Calculated properties

With HSE06-D3(BJ)//r2SCAN+rVV10 with a CCSD(T) cluster correction, we obtain for the etch step (*O)2Si(OH)2 + H2O(g) + NH3(g) → (*O)Si(OH)3 + *OH + NH3(g) (H2O breaking the Si-O back bond, with NH3 as the proton's relay) on α-quartz SiO2(0001) with 9.7 geminal silanols per nm² (1.44 nm² cell) (remark: not checked against measurements; a better way to the gas may need less) a desorption energy of the gas-phase product of 0.36 eV.